First-principles data

| formula | system | theory | remark | result |
|---|---|---|---|---|
| CH₃CHCH on Si-terminated TaSi₂(10-12) | - | r2SCAN+rVV10//rev-vdW-DF2 | the same calculation in rev-vdW-DF2 missed its lab check | formation energy (against CH4(g) and H2(g)) 2.26 eV |
| amorphous SiO₂ surface bearing 4.1 OH groups per nm² | reaction O-H* + Ru(EtCp)(dmpd) → O-Ru(dmpd)* + EtCpH (Ru(EtCp)(dmpd) = (2,4-dimethylpentadienyl)(ethylcyclopentadienyl)ruthenium), surface cell area 1.45 nm² | optB88-vdW//r2SCAN+rVV10 | not checked against measurements; one patch of a glass that a learned potential made; the slab has a lower form | reaction energy (from the separated reactants to the adsorbed products) -0.75 eV; reaction energy (from the separated reactants to the separated products) 0.97 eV; desorption energy of the gaseous product 1.72 eV |
| CCHCH₂CHCCHCH₂CO/Ir(111) | - | rev-vdW-DF2 | this method missed its lab check | formation energy (against CH4(g), H2O(g) and H2(g)) 6.67 eV |
| aqueous SiH(SiH₃)₂-H + HF₂⁻ reaction (Si-H cleavage, Si cluster model) | 2 additional explicit H₂O, etchant at 1 mol L⁻¹, associative reaction path | PBE0-D3(BJ)/SMD//B3LYP-D4 | this method missed its lab check | Gibbs energy of the reactant complex relative to the separated reactants (25 °C) 29.7 kJ/mol; Gibbs energy of the first transition state relative to the separated reactants (Si-F forms, 25 °C) 74.5 kJ/mol; Gibbs energy of the intermediate relative to the separated reactants (adduct, 25 °C) 68.0 kJ/mol; Gibbs energy of the second transition state relative to the separated reactants (Si-H breaks and H transfer, 25 °C) 78.4 kJ/mol; Gibbs energy of the product complex relative to the separated reactants (25 °C) -27.9 kJ/mol |
| gas-phase reaction SiBr4 + HF → SiFBr3 + HBr | - | transition-state theory on r2SCAN-D4//PBE0-D3(BJ) | not checked against measurements; the barrier from the reactants' complex may be much higher | log10 of the rate per molecule in s⁻¹ under 100 Pa of the co-reactant (200 °C) -8.8; log10 of the rate per molecule in s⁻¹ under 100 Pa of the co-reactant (300 °C) -6.6; log10 of the rate per molecule in s⁻¹ under 100 Pa of the co-reactant (400 °C) -5.1 |
| the gas-phase ion-pair formation e⁻ + OsO2Cl → OsO2⁺ + Cl⁻ + e⁻ | - | B2GP-PLYP-D3(BJ)//ωB97X-D3(BJ) | not checked against measurements | thermochemical threshold energy at 0 K 10.46 eV |
| Ge-doped Si (Fd-3m, 3.9×10²⁰ cm⁻³, 0.781 at.% substitutional Ge) | without spin-orbit coupling, periodic arrangement of neutral dopant atoms, undoped bulk r2SCAN cell dimensions | TASK on r2SCAN geometries | not checked against measurements | band velocity relative to the undoped band's (corrected for the array's band folding, conduction band, at the level that one electron per dopant would reach) 1; spectral weight kept by the unfolded band (conduction band, at the level that one electron per dopant would reach) 99 %; share of the band on Ge (conduction band, at the level that one electron per dopant would reach) 1.0 %; share of the band on the replaced atom before doping (conduction band, at the level that one electron per dopant would reach) 0.8 % |
| amorphous In-Ga-Zn oxide (In:Ga:Zn = 4:1:1) | O atom (bonded to 2 In and 1 Ga; 3.56 Å from the defect) at an O vacancy holding one H (charge +1; as H on metal; the missing O was bonded to 2 In and 1 Ga; nearest metals In at 2.0 Å, In at 2.2 Å, Ga at 2.9 Å, In at 3.3 Å and In at 3.9 Å) | DFT-r2SCAN | not checked against measurements; a learned potential made the glass; includes a lasting rearrangement of the glass; without the cell's charged background, about 0.2 eV higher per unit of positive charge; with the core hole its sign may differ | initial-state O 1s binding-energy shift (relative to its element's mean in the defect-free film) -0.30 eV; initial-state O 1s binding-energy shift (relative to the same atom without the defect) 0.03 eV |